Within HSE, hexagonal Nb$_2$SrBa$_3$O$_9$ (space group No. 176) is found to have a theoretical least direct gap of 5.19 eV and a theoretical band gap with spin-orbit coupling of 5.17 eV.